Relaxed structures from a DFT study of an O vacancy holding one H in amorphous In-Ga-Mg oxide (In:Ga:Mg = 1:1:1)

They can include metastable forms and reference structures, such as a clean host or a free molecule. Learned potentials proposed many of the starting structures, and made any amorphous part.

A periodic cell (Ga22HIn22Mg22O87, charge -1), relaxed in HSE06:
154
Lattice="12.3275 0 0 0 12.3275 0 0 0 12.3275" pbc="T T T"
O 11.187 3.532 0.265
In 1.026 3.284 0.418
Mg 3.189 9.156 0.444
Mg 7.631 1.511 0.592
Mg 1.964 12.259 0.687
O 5.866 2.614 0.815
In 4.195 3.979 0.838
O 6.539 10.071 0.814
In 11.231 5.636 0.95
O 4.518 7.782 0.928
In 6.653 7.941 0.9
O 3.795 0.212 0.985
Mg 2.348 6.558 1.019
O 8.713 7.667 1.248
O 11.097 0.841 1.291
O 0.91 5.228 1.294
O 7.19 5.249 1.417
Ga 10.225 8.715 1.4
O 11.643 10.143 1.464
O 2.565 3.135 1.872
In 9.894 11.61 1.9
O 11.494 7.444 1.957
O 8.514 2.449 2.091
Mg 10.365 3.094 2.149
O 7.881 12.272 2.255
O 2.758 9.731 2.374
In 6.791 3.613 2.533
Ga 6.652 10.879 2.539
O 9.994 5.051 2.566
Mg 3.658 11.623 2.638
O 12.322 3.01 2.666
Mg 8.34 6.333 2.652
O 9.324 9.806 2.734
H 5.465 11.897 2.744
O 1.453 12.103 2.748
O 4.817 4.294 2.85
Mg 0.748 10.182 2.877
O 2.806 6.48 2.98
O 6.547 7.298 2.954
In 12.206 1.088 3.248
In 1.423 4.52 3.285
Mg 3.696 2.597 3.39
Mg 4.854 6.281 3.422
Ga 2.812 8.289 3.566
Ga 11.891 7.238 3.756
O 10.307 0.308 3.913
Ga 6.195 8.873 3.856
O 3.84 0.747 4.037
In 8.382 1.363 3.951
O 0.964 8.4 4.029
O 10.004 2.977 4.444
Ga 10.107 4.859 4.449
O 12.126 5.514 4.381
O 4.444 8.274 4.418
Ga 10.067 9.628 4.38
O 11.743 10.428 4.439
O 6.885 2.907 4.47
O 10.255 7.798 4.487
O 8.363 5.655 4.606
O 2.603 3.519 4.713
Mg 2.113 12.307 4.833
O 0.324 0.731 5.331
O 2.124 10.39 5.313
O 7.252 0.318 5.419
O 5.292 5.88 5.39
O 7.024 8.613 5.548
In 5.073 0.483 5.695
O 9.352 10.724 5.675
Ga 11.016 12.018 5.684
Ga 0.512 9.635 5.776
In 6.955 4.474 5.926
Mg 7.187 10.656 5.941
In 3.7 4.687 6.007
In 8.62 7.296 5.964
O 5.18 10.757 6.087
Mg 5.269 7.762 6.263
Mg 0.157 5.094 6.441
O 10.415 5.064 6.379
O 2.052 5.727 6.436
In 10.46 2.807 6.475
O 2.998 0.404 6.579
O 0.098 3.187 6.928
O 0.499 8.188 6.862
O 10.036 0.814 6.96
O 5.214 3.751 7.023
In 3.373 10.464 6.962
O 11.838 10.802 6.985
Mg 7.753 1.334 7.106
In 1.423 1.658 7.129
O 8.418 3.258 7.126
O 9.884 8.454 7.114
O 7.586 6.038 7.322
O 3.531 8.135 7.33
Ga 1.828 7.139 7.541
Ga 9.55 10.178 7.501
O 5.734 1.094 7.578
O 7.754 10.549 7.793
O 0.045 5.984 8.208
Mg 11.359 7.721 8.159
Ga 4.745 2.505 8.279
In 9.237 5.075 8.257
O 2.939 2.817 8.439
O 5.971 8.1 8.466
O 2.293 10.424 8.679
O 0.73 0.706 8.884
Mg 9.927 0.611 8.982
In 0.262 10.922 8.997
O 8.061 1.23 9.075
Ga 4.116 7.701 9.071
Ga 6.784 9.647 9.064
O 10.218 10.955 9.077
Mg 6.562 6.29 9.161
O 9.784 6.906 9.183
Mg 6.168 0.353 9.441
O 2.261 6.871 9.362
O 10.608 4.007 9.523
O 4.651 5.958 9.582
O 5.525 10.854 9.584
O 7.622 4.642 9.696
Ga 12.241 4.918 9.669
O 0.006 8.846 9.69
O 5.687 2.402 9.9
Ga 7.476 2.79 9.87
In 2.067 1.784 10.133
O 3.721 0.455 10.231
Mg 3.125 4.706 10.278
In 3.536 10.722 10.307
O 1.184 3.889 10.503
O 7.996 9.797 10.51
O 10.586 1.422 10.621
Ga 1.084 7.604 10.552
O 3.975 8.657 10.658
Ga 9.931 10.322 10.839
Ga 10.326 7.112 10.859
O 12.081 6.318 10.985
Ga 10.194 3.142 11.111
O 11.759 11.201 11.096
O 6.647 6.838 11.343
O 6.681 0.337 11.548
O 3.391 2.923 11.472
O 8.366 2.96 11.545
Mg 4.677 6.912 11.493
O 10.508 8.746 11.732
Ga 11.582 0.549 11.848
In 7.765 5.148 11.818
O 9.722 5.703 11.848
Ga 7.373 10.982 11.808
In 4.744 1.279 11.878
O 2.137 10.643 11.925
O 0.985 1.286 11.981
O 3.434 5.534 12.083
Mg 0.301 9.717 12.098
O 9.182 11.373 12.2
O 1.541 8.047 12.277

A periodic cell (Ga22HIn22Mg22O87, charge +1), relaxed in r2SCAN:
154
Lattice="12.3275 0 0 0 12.3275 0 0 0 12.3275" pbc="T T T"
O 11.213 3.538 0.157
Mg 7.761 1.705 0.318
In 1.075 3.397 0.262
O 6.146 3.271 0.423
Mg 3.28 9.113 0.559
O 6.622 10.042 0.705
In 4.133 4.142 0.812
Mg 2.404 0.17 0.905
In 11.132 5.592 0.879
In 6.676 7.863 0.976
O 4.211 0.858 1.051
Mg 2.074 6.723 1.129
O 4.617 7.734 1.099
O 11.243 0.983 1.179
O 0.79 5.235 1.278
Ga 10.297 8.723 1.309
O 8.694 7.854 1.458
O 11.65 10.116 1.475
O 7.179 5.641 1.674
O 2.511 3.169 1.806
In 10.2 11.678 1.758
O 8.491 2.332 2.006
Mg 10.384 2.967 1.982
O 11.451 7.389 1.959
O 2.202 8.973 2.242
Ga 7.421 10.401 2.335
Mg 5.208 0.036 2.425
In 6.897 3.79 2.527
O 9.946 4.909 2.56
O 7.162 12.198 2.592
O 9.242 10.089 2.675
O 1.478 12.067 2.679
O 12.205 3.023 2.75
O 4.824 4.248 2.812
Mg 8.643 6.432 2.779
Mg 0.751 10.139 2.905
H 4.423 10.569 2.956
O 2.581 6.204 3.103
O 6.634 9.023 3.203
In 12.313 1.104 3.259
Mg 3.691 2.623 3.308
In 1.307 4.445 3.303
Mg 4.501 6.035 3.666
Ga 2.443 7.978 3.746
O 10.318 0.295 3.766
Ga 11.637 7.092 3.775
O 4.179 0.823 3.891
In 8.323 1.295 3.946
Ga 5.084 9.537 4.031
O 9.909 7.736 4.226
Ga 9.946 9.585 4.343
O 6.892 2.871 4.367
O 11.919 5.4 4.449
O 0.689 8.117 4.365
O 11.65 10.322 4.366
Ga 9.999 4.672 4.481
O 4.172 7.986 4.458
Mg 2.408 12.121 4.5
O 9.829 2.834 4.622
O 8.273 5.57 4.609
O 2.491 3.316 4.698
O 2.089 10.212 5.128
O 0.394 0.54 5.252
O 7.26 0.245 5.47
O 5.117 5.598 5.537
O 5.096 10.623 5.628
O 9.29 10.712 5.622
Ga 11.012 11.961 5.579
In 5.164 0.635 5.697
Ga 0.44 9.537 5.743
O 6.867 8.543 5.811
In 6.868 4.295 5.967
In 8.451 7.286 5.966
Mg 7.161 10.508 5.956
In 3.536 4.272 6.229
Mg 5.278 7.504 6.326
O 3.074 0.233 6.366
Mg 0.096 4.995 6.439
O 10.289 4.925 6.453
O 2.039 5.622 6.452
In 10.382 2.754 6.65
O 5.165 3.022 6.646
In 3.32 10.362 6.837
O 10.038 0.708 6.938
In 1.416 1.483 6.934
O 0.087 3.072 6.891
O 9.967 8.432 6.911
O 11.785 10.751 6.916
O 0.652 8.337 7.085
Mg 7.877 0.95 7.194
O 7.426 5.951 7.302
O 8.222 3.1 7.435
O 3.577 8.092 7.361
Ga 9.635 10.154 7.461
Ga 1.849 7.06 7.556
O 5.748 0.62 7.714
O 7.813 10.588 7.814
O 12.314 6.005 8.133
Mg 11.357 7.766 8.143
Ga 4.73 2.104 8.246
O 2.959 2.686 8.17
In 9.175 5.201 8.281
O 5.991 8.139 8.626
O 2.479 10.447 8.716
O 0.799 0.616 8.786
In 0.353 10.829 8.925
Mg 10.102 0.523 8.984
O 8.224 1.069 9.141
O 9.701 7.046 9.145
Ga 4.11 7.773 9.144
Ga 6.95 9.601 9.124
O 10.335 10.892 9.079
Mg 6.538 6.327 9.297
Ga 7.654 2.856 9.446
O 10.59 4.022 9.409
O 2.209 6.831 9.407
Mg 6.414 0.307 9.549
Ga 12.199 4.952 9.6
O 4.616 6.012 9.625
O 12.266 8.866 9.646
O 5.851 2.403 9.709
O 7.615 4.719 9.71
In 2.086 1.837 9.998
O 3.838 0.574 10.119
O 5.861 10.814 10.059
Mg 3.033 4.948 10.296
O 1.173 3.913 10.383
In 3.7 10.805 10.392
O 10.853 1.429 10.52
Ga 0.965 7.624 10.525
O 8.202 9.736 10.512
O 3.989 8.701 10.752
O 11.954 6.307 10.944
Ga 10.163 7.108 10.862
Ga 10.031 10.331 10.875
Ga 10.273 3.097 10.979
O 11.9 11.189 11.155
O 8.479 2.95 11.317
O 3.45 3.149 11.299
O 6.597 6.757 11.424
O 6.732 0.443 11.609
In 4.927 1.662 11.616
Mg 4.635 6.95 11.586
Ga 7.301 10.979 11.633
O 10.5 8.711 11.747
Ga 11.856 0.598 11.774
In 7.561 4.957 11.913
O 9.51 5.77 11.92
O 1.238 1.326 11.958
O 3.235 5.705 12.159
O 1.524 8.149 12.159
Mg 0.599 9.893 12.238
O 2.491 10.814 12.18
O 9.172 11.41 12.235

A periodic cell (Ga22HIn22Mg22O87, charge +1), relaxed in HSE06:
154
Lattice="12.3275 0 0 0 12.3275 0 0 0 12.3275" pbc="T T T"
Mg 0.715 9.882 0.036
O 11.162 3.463 0.212
In 0.997 3.236 0.34
O 6.122 3.317 0.419
Mg 7.798 1.482 0.547
Mg 3.366 8.975 0.555
O 6.664 9.974 0.729
In 4.071 4.115 0.785
In 11.15 5.53 0.82
In 6.866 7.81 0.758
Mg 2.497 0.099 1.016
Mg 1.919 6.69 1.051
O 4.31 0.817 1.222
O 11.271 0.836 1.167
O 0.788 5.134 1.25
O 4.839 7.594 1.247
Ga 10.373 8.617 1.221
O 11.598 10.034 1.509
O 8.716 7.959 1.608
O 7.228 5.689 1.696
O 2.523 3.084 1.786
In 10.164 11.612 1.788
O 11.544 7.326 1.867
O 8.51 2.541 2.042
O 2.16 8.888 2.131
O 7.399 0.187 2.154
Mg 10.384 3.067 2.167
Ga 7.401 10.639 2.274
In 6.85 3.829 2.504
Mg 5.378 0.067 2.629
O 10.061 5.022 2.603
O 12.287 2.945 2.678
O 4.806 4.288 2.733
O 1.445 11.999 2.719
Mg 8.696 6.438 2.817
O 9.083 10.195 2.824
Mg 0.734 10.056 2.95
O 2.623 6.199 3.001
In 12.275 1.038 3.25
Mg 4.68 6.301 3.155
H 3.648 10.757 3.175
Mg 3.739 2.594 3.268
In 1.351 4.413 3.255
O 6.185 10.652 3.599
Ga 11.678 7.075 3.706
Ga 2.425 7.918 3.658
O 10.292 0.313 3.769
In 8.346 1.401 3.92
O 4.211 0.846 4.002
Ga 4.585 9.937 4.139
O 9.996 7.755 4.202
O 0.689 8.194 4.237
O 4.156 8.159 4.313
O 6.878 2.939 4.357
O 12.037 5.416 4.425
Ga 9.935 9.59 4.361
O 11.635 10.339 4.393
O 9.956 2.895 4.476
Ga 10.096 4.752 4.524
O 2.587 3.397 4.63
O 8.375 5.616 4.642
Mg 2.314 12.102 4.571
O 5.276 5.829 5.148
O 2.061 10.193 5.231
O 0.381 0.561 5.268
O 7.24 0.311 5.418
O 6.957 8.534 5.466
Ga 11.025 11.94 5.623
Mg 7.157 10.518 5.708
O 9.331 10.728 5.661
In 5.089 0.451 5.793
In 3.703 4.629 5.826
Ga 0.405 9.508 5.763
In 6.938 4.404 5.892
O 4.956 10.573 5.908
In 8.459 7.297 6.011
Mg 5.26 7.671 6.034
O 3 0.177 6.435
O 10.416 4.931 6.438
Mg 0.197 4.966 6.449
O 2.087 5.67 6.398
In 10.465 2.721 6.513
O 10.061 0.724 6.931
O 0.132 3.042 6.878
O 5.182 3.682 6.914
O 9.934 8.426 6.94
In 1.434 1.468 7.042
O 0.585 8.178 6.97
In 3.168 10.331 7.002
O 11.838 10.734 6.951
Mg 7.82 1.182 7.113
O 8.372 3.153 7.148
O 7.484 5.943 7.317
O 3.591 8.083 7.363
Ga 9.539 10.132 7.474
O 5.739 0.979 7.643
Ga 1.878 7.05 7.554
O 7.705 10.461 7.694
Mg 11.329 7.621 8.069
Ga 4.77 2.483 8.232
In 9.171 4.987 8.23
O 0.073 5.9 8.188
O 2.948 2.578 8.3
O 5.994 8.063 8.627
O 0.835 0.55 8.866
O 2.404 10.341 8.883
Mg 10.009 0.52 8.956
In 0.28 10.789 8.976
O 8.135 1.118 9.075
O 9.717 6.841 9.074
Ga 6.898 9.566 9.077
O 10.25 10.89 9.079
Mg 6.543 6.21 9.22
Ga 4.143 7.699 9.16
O 2.241 6.872 9.399
Mg 6.199 0.338 9.489
O 10.583 3.922 9.495
O 12.159 8.77 9.533
Ga 12.202 4.839 9.636
O 7.634 4.578 9.724
O 4.622 5.945 9.682
O 5.769 2.399 9.816
Ga 7.58 2.733 9.771
O 5.828 10.797 9.993
In 2.177 1.721 10.079
O 3.89 0.44 10.313
Mg 3.003 4.895 10.337
Ga 0.9 7.609 10.45
O 1.166 3.837 10.475
O 8.142 9.697 10.481
In 3.706 10.707 10.487
O 10.804 1.284 10.557
Ga 10.16 6.996 10.779
O 4.102 8.617 10.839
O 11.943 6.244 10.948
Ga 10.001 10.257 10.858
Ga 10.268 2.956 11.039
O 11.933 11.043 11.169
O 3.472 3.081 11.336
O 6.661 6.662 11.366
O 8.475 2.824 11.468
O 6.762 0.42 11.564
Mg 4.702 6.84 11.597
Ga 7.287 10.958 11.594
In 4.949 1.601 11.745
O 10.408 8.607 11.679
Ga 11.878 0.464 11.77
In 7.583 4.861 11.949
O 1.255 1.203 11.998
O 9.466 5.799 11.976
O 1.507 8.128 12.065
O 3.23 5.727 12.179
O 9.169 11.302 12.239
O 2.589 10.736 12.299

A periodic cell (Ga22HIn22Mg22O87, charge +1), relaxed in r2SCAN:
154
Lattice="12.3275 0 0 0 12.3275 0 0 0 12.3275" pbc="T T T"
O 9.131 11.133 0.022
O 11.157 3.567 0.255
In 1.004 3.233 0.449
Mg 3.228 9.114 0.427
O 6.074 3.111 0.5
Mg 7.674 1.624 0.578
In 4.116 3.986 0.743
In 11.254 5.652 0.814
In 6.315 7.534 0.844
O 6.568 9.798 0.783
O 4.266 7.523 0.895
Mg 2.492 0.095 0.997
O 4.411 0.419 0.984
Mg 2.261 6.583 0.962
O 0.901 5.169 1.249
Ga 10.592 8.742 1.171
O 11.051 0.853 1.292
O 7.267 5.665 1.48
O 8.895 8.181 1.465
O 11.602 10.231 1.541
O 2.608 3.013 1.859
O 11.676 7.426 1.874
O 8.513 2.701 2.025
In 9.694 11.778 1.966
O 7.533 0.265 2.188
Mg 10.371 3.232 2.195
O 2.384 9.364 2.202
Ga 7.729 9.443 2.185
In 6.841 3.905 2.485
Mg 5.55 12.218 2.461
O 12.312 3.014 2.648
O 10.03 5.226 2.569
Mg 8.559 6.623 2.713
O 1.476 12.138 2.725
O 4.807 4.376 2.756
O 6.789 7.947 2.898
O 2.561 6.323 3.026
Mg 0.739 10.23 2.956
In 12.198 1.069 3.202
O 8.886 10.323 3.233
In 1.371 4.485 3.319
Mg 3.818 2.671 3.384
Ga 2.58 8.149 3.536
Ga 11.778 7.225 3.718
Mg 4.366 5.986 3.812
O 10.244 0.414 3.907
O 4.332 0.799 3.873
In 8.311 1.5 3.884
Ga 5.679 9.157 3.896
O 0.798 8.402 4.131
O 6.761 2.957 4.34
O 10.034 7.819 4.263
O 9.929 3.08 4.388
O 12.055 5.534 4.408
O 4.253 7.984 4.384
Ga 10.015 4.956 4.455
O 11.62 10.455 4.459
Mg 2.406 12.292 4.522
O 8.215 5.7 4.552
Ga 9.962 9.644 4.583
O 2.628 3.452 4.725
H 4.911 10.727 5.1
O 0.374 0.685 5.249
O 2.125 10.407 5.223
O 7.291 0.436 5.449
O 6.759 8.723 5.571
O 5.068 5.635 5.659
Ga 0.498 9.635 5.739
Ga 11.044 12.039 5.678
In 5.214 0.987 5.766
In 6.828 4.36 5.939
In 8.336 7.342 5.932
O 9.326 10.848 5.863
Mg 7.182 10.772 5.971
O 5.093 10.972 6.038
Mg 5.132 7.612 6.303
O 3.057 0.503 6.423
In 10.46 2.873 6.399
Mg 0.127 5.148 6.41
O 10.343 5.115 6.367
In 3.519 4.28 6.453
O 2.07 5.697 6.463
O 5.159 3 6.751
O 0.416 8.138 6.773
O 10.14 0.885 6.943
O 0.113 3.223 6.86
In 1.331 1.581 6.971
O 9.748 8.513 6.962
In 3.217 10.631 6.962
O 11.956 10.847 6.964
Mg 7.963 1.276 7.12
O 8.363 3.246 7.08
O 7.426 5.991 7.286
O 3.464 8.265 7.288
Ga 1.777 7.167 7.495
Ga 9.434 10.2 7.626
O 5.861 0.714 7.786
O 7.614 10.636 7.94
Mg 11.245 7.695 8.024
In 9.164 5.08 8.21
O 12.295 5.974 8.19
O 3.003 2.902 8.383
Ga 4.673 1.991 8.464
O 5.916 8.065 8.493
O 0.64 0.706 8.803
O 2.357 10.506 8.789
Mg 10.276 0.699 8.948
Ga 3.992 7.765 9.03
In 0.26 10.857 8.988
O 8.335 1.238 9.06
O 9.662 6.941 9.084
O 10.235 11.001 9.107
Mg 6.436 6.194 9.15
Ga 6.821 9.472 9.194
O 2.161 7.024 9.319
O 4.482 5.929 9.396
Mg 6.777 12.325 9.369
O 10.55 3.967 9.492
O 12.183 8.821 9.458
Ga 12.195 4.872 9.617
O 7.615 4.624 9.658
Ga 7.581 2.764 9.763
O 3.794 0.581 9.919
O 5.785 2.484 9.878
In 1.966 1.751 10.103
Mg 3.078 4.544 10.136
O 5.807 10.747 10.114
O 1.11 3.789 10.435
In 3.689 10.809 10.367
Ga 0.881 7.674 10.473
O 8.148 9.653 10.507
O 10.796 1.361 10.687
O 4.004 8.671 10.661
Ga 10.19 7.068 10.772
O 11.967 6.275 10.943
Ga 10.003 10.294 10.883
Ga 10.262 3.049 11.087
O 11.866 11.124 11.158
O 6.428 6.598 11.292
Mg 4.432 6.791 11.332
O 3.398 2.852 11.371
O 6.903 0.354 11.501
O 8.447 2.92 11.471
In 4.978 1.423 11.596
O 10.617 8.669 11.624
In 7.644 4.935 11.846
Ga 7.283 10.856 11.757
O 3.211 5.444 11.94
Ga 11.748 0.473 11.952
O 9.507 5.891 11.973
O 1.15 1.198 12.093
O 1.491 8.15 12.127
O 2.46 10.835 12.082
Mg 0.64 9.95 12.323

A periodic cell (Ga22HIn22Mg22O87, charge +1), relaxed in HSE06:
154
Lattice="12.3275 0 0 0 12.3275 0 0 0 12.3275" pbc="T T T"
O 9.115 11.118 0.027
O 11.155 3.551 0.272
Mg 3.199 9.108 0.425
In 0.993 3.201 0.46
Mg 7.614 1.661 0.602
O 6.001 3.017 0.579
In 4.095 3.994 0.753
In 11.267 5.63 0.84
O 6.603 9.751 0.75
Mg 2.249 6.565 0.943
O 4.234 7.52 0.876
In 6.258 7.511 0.87
Mg 2.462 0.035 1
O 4.368 0.342 1.021
O 0.906 5.134 1.241
Ga 10.662 8.726 1.166
O 11.048 0.809 1.283
O 7.272 5.649 1.468
O 8.981 8.135 1.472
O 11.681 10.194 1.501
O 2.599 3.019 1.862
O 11.719 7.393 1.879
In 9.585 11.862 1.947
O 8.509 2.704 2.039
Ga 7.801 9.395 2.102
O 7.504 0.303 2.221
Mg 10.364 3.234 2.224
O 2.426 9.384 2.215
In 6.82 3.896 2.465
Mg 5.53 12.2 2.49
O 10.042 5.215 2.582
O 12.304 2.986 2.664
O 4.803 4.39 2.745
Mg 8.574 6.604 2.709
O 1.469 12.144 2.736
O 6.821 7.963 2.865
Mg 0.761 10.225 2.926
O 2.541 6.318 3.011
In 12.169 1.034 3.187
O 8.896 10.327 3.165
In 1.356 4.475 3.31
Mg 3.811 2.683 3.377
Ga 2.596 8.14 3.512
Ga 11.804 7.229 3.727
Mg 4.313 5.943 3.846
O 10.209 0.428 3.896
O 4.33 0.825 3.893
In 8.295 1.54 3.914
Ga 5.69 9.154 3.869
O 0.825 8.407 4.13
O 6.782 3.015 4.343
O 10.078 7.848 4.264
O 9.916 3.089 4.413
O 12.057 5.533 4.419
O 4.269 7.957 4.351
O 11.644 10.47 4.435
Ga 10.032 4.962 4.476
Ga 9.988 9.671 4.501
Mg 2.404 12.293 4.515
O 8.257 5.741 4.575
O 2.658 3.52 4.702
H 4.899 10.741 5.096
O 0.326 0.685 5.237
O 2.131 10.427 5.238
O 7.275 0.462 5.461
O 6.756 8.717 5.545
O 5.071 5.633 5.675
Ga 0.505 9.646 5.726
Ga 11.017 12.032 5.674
In 5.194 0.99 5.777
O 9.349 10.821 5.822
In 6.843 4.384 5.947
In 8.339 7.373 5.941
Mg 7.181 10.777 5.935
O 5.078 10.987 6.028
Mg 5.126 7.619 6.264
O 3.022 0.53 6.415
In 10.441 2.858 6.414
Mg 0.139 5.115 6.427
O 10.358 5.075 6.39
In 3.52 4.289 6.459
O 2.072 5.69 6.471
O 5.161 3.018 6.746
O 0.434 8.154 6.773
O 0.103 3.185 6.861
O 10.12 0.877 6.962
In 1.258 1.513 6.965
O 9.753 8.484 6.988
In 3.216 10.652 6.958
O 11.964 10.857 6.952
O 8.351 3.244 7.104
Mg 7.924 1.266 7.156
O 7.449 5.999 7.286
O 3.482 8.265 7.272
Ga 1.798 7.178 7.475
Ga 9.437 10.179 7.596
O 5.812 0.732 7.786
O 7.63 10.594 7.858
Mg 11.268 7.683 8.021
In 9.175 5.086 8.213
O 12.308 5.956 8.195
Ga 4.7 2.075 8.454
O 3.068 2.985 8.458
O 5.93 8.093 8.504
O 0.692 0.692 8.822
O 2.363 10.522 8.772
Mg 10.189 0.661 8.972
Ga 4.02 7.772 9.01
In 0.256 10.849 8.973
O 8.287 1.246 9.094
Mg 6.447 6.231 9.143
O 9.698 6.918 9.097
O 10.232 10.976 9.085
Ga 6.824 9.537 9.155
O 2.187 7.027 9.291
O 4.505 5.942 9.398
Mg 6.606 0.181 9.495
O 10.542 3.977 9.523
O 12.213 8.814 9.459
Ga 12.201 4.858 9.624
O 7.607 4.647 9.662
Ga 7.591 2.8 9.793
O 5.826 2.369 9.909
O 3.795 0.56 9.992
In 1.995 1.752 10.111
Mg 3.091 4.527 10.129
O 5.806 10.785 10.099
O 1.109 3.767 10.441
In 3.677 10.798 10.365
Ga 0.918 7.657 10.451
O 8.145 9.683 10.478
O 4.004 8.68 10.638
O 10.759 1.351 10.688
Ga 10.26 7.075 10.766
O 12.009 6.268 10.94
Ga 9.986 10.291 10.874
Ga 10.258 3.042 11.105
O 11.848 11.128 11.122
O 6.427 6.612 11.315
Mg 4.423 6.797 11.312
O 3.404 2.849 11.392
O 8.432 2.973 11.5
O 6.864 0.35 11.573
O 10.631 8.68 11.614
In 4.926 1.399 11.679
Ga 7.271 10.85 11.734
In 7.715 5.023 11.826
Ga 11.738 0.459 11.937
O 3.224 5.438 11.928
O 9.567 5.911 11.973
O 1.136 1.188 12.089
O 1.495 8.134 12.115
O 2.43 10.811 12.059
Mg 0.621 9.931 12.26

A periodic cell (Ga22HIn22Mg22O87, charge +1), relaxed in r2SCAN:
154
Lattice="12.3275 0 0 0 12.3275 0 0 0 12.3275" pbc="T T T"
Mg 0.71 9.89 0.021
O 11.134 3.492 0.25
Mg 7.778 1.679 0.547
In 0.951 3.185 0.478
O 6.086 3.285 0.455
Mg 3.393 9.104 0.48
In 6.856 8.07 0.738
In 4.092 4.098 0.834
In 11.213 5.584 0.785
O 6.827 10.217 0.795
Mg 2.344 0.131 0.879
O 4.21 0.613 0.986
Mg 2.022 6.664 1.041
O 4.842 7.873 0.998
O 11.32 0.769 1.248
O 0.842 5.136 1.244
Ga 10.423 8.632 1.171
O 8.762 8.031 1.539
O 11.566 10.073 1.524
O 7.2 5.759 1.634
O 8.204 0.246 1.891
O 2.562 3.059 1.856
O 11.606 7.369 1.852
In 10.038 11.597 1.861
O 8.472 2.77 2.043
Mg 10.37 3.167 2.2
O 2.301 9.152 2.153
Ga 7.16 11.049 2.445
In 6.827 3.957 2.576
O 10.094 5.134 2.592
Mg 4.682 11.994 2.571
O 12.301 2.976 2.66
Mg 8.678 6.5 2.715
O 1.503 12.011 2.706
O 4.77 4.3 2.864
O 2.551 6.277 3.019
Mg 0.722 10.118 2.952
O 5.528 10.239 3.049
H 6.37 0.141 3.062
O 8.779 10.286 3.067
In 12.286 1.035 3.221
In 1.335 4.465 3.326
Mg 3.713 2.622 3.398
Ga 2.522 8.077 3.606
Ga 11.705 7.15 3.699
In 8.363 1.424 3.824
O 10.34 0.357 3.89
Mg 4.341 5.953 3.875
O 3.977 0.775 3.99
O 9.975 7.789 4.195
O 0.731 8.295 4.152
O 6.832 2.883 4.355
O 9.944 2.986 4.426
O 12.029 5.488 4.443
Ga 9.864 9.652 4.393
O 11.594 10.365 4.402
Ga 10.026 4.845 4.479
O 8.237 5.635 4.537
O 4.155 7.908 4.473
Ga 5.336 9.292 4.543
Mg 2.285 12.167 4.648
O 2.525 3.404 4.728
O 2.12 10.24 5.211
O 0.43 0.585 5.265
O 7.324 0.352 5.423
O 6.806 8.553 5.498
Ga 11.028 11.973 5.628
In 5.189 0.712 5.684
O 5.071 5.528 5.693
Ga 0.457 9.538 5.735
O 9.322 10.757 5.782
In 8.482 7.255 5.91
O 5.144 10.649 5.861
In 6.801 4.253 5.961
Mg 7.222 10.727 6.038
In 3.495 4.158 6.423
Mg 0.141 5.067 6.432
O 10.308 5.065 6.389
O 3.083 0.275 6.512
In 10.443 2.798 6.459
O 2.082 5.608 6.488
O 5.138 2.871 6.682
Mg 5.458 7.312 6.656
O 10.108 0.799 6.929
O 0.099 3.135 6.86
O 0.542 8.114 6.863
O 9.879 8.411 6.916
In 3.338 10.427 6.926
O 11.9 10.758 6.93
In 1.373 1.496 6.997
Mg 7.901 1.208 7.122
O 8.332 3.209 7.138
O 7.347 6.024 7.252
O 3.591 8.081 7.387
Ga 1.888 7.084 7.525
Ga 9.567 10.109 7.54
O 5.843 0.583 7.694
O 7.756 10.464 7.88
Mg 11.309 7.635 8.039
O 2.933 2.718 8.192
In 9.113 5.053 8.214
O 12.304 5.926 8.183
Ga 4.638 1.884 8.338
O 5.98 8.071 8.583
O 0.717 0.65 8.824
O 2.423 10.379 8.761
Mg 10.185 0.602 8.94
In 0.345 10.82 8.939
O 8.291 1.207 9.064
O 9.637 6.91 9.066
O 10.314 10.928 9.052
Ga 4.04 7.733 9.191
Ga 6.852 9.552 9.211
Mg 6.555 6.287 9.331
O 2.19 6.863 9.397
Mg 6.569 0.213 9.482
O 10.539 3.952 9.473
O 12.175 8.784 9.483
Ga 12.178 4.849 9.611
Ga 7.585 2.782 9.747
O 7.588 4.627 9.686
O 4.613 5.981 9.652
O 5.814 2.303 9.759
O 5.747 10.833 9.936
O 3.783 0.629 9.985
In 2.013 1.874 10.056
Mg 3.027 4.908 10.37
In 3.692 10.828 10.367
O 1.15 3.868 10.451
Ga 0.875 7.626 10.469
O 10.823 1.351 10.605
O 8.148 9.708 10.556
Ga 10.13 6.986 10.765
O 4.036 8.691 10.763
Ga 10.128 10.216 10.785
O 11.928 6.245 10.94
Ga 10.252 3.018 11.054
O 12.017 11.053 11.108
O 3.457 3.086 11.338
O 6.71 6.777 11.333
O 6.874 0.467 11.53
O 8.451 2.931 11.451
In 4.938 1.569 11.632
Mg 4.733 6.93 11.6
O 10.514 8.587 11.633
Ga 7.59 11.089 11.74
Ga 11.787 0.425 11.823
O 1.179 1.238 11.972
In 7.558 4.943 11.985
O 9.481 5.795 11.973
O 1.499 8.12 12.103
O 2.522 10.796 12.141
O 9.441 11.334 12.1
O 3.317 5.731 12.19
